Task: estimate the HISS result for oxygen vacancy near the a-La2O3/a-SiO2 interface (distance to interface 2 = 0.1 Å, in a-SiO2, nearest neighbors 2 × La, 1 × Si) (remark: one site in one model; a metastable level in HSE06; not converged with the cell's size; the same calculation in HSE06 missed its lab check).
Answer: thermodynamic charge-state transition energy (+1/0) measured from the valence band top of amorphous La2O3 3.18 eV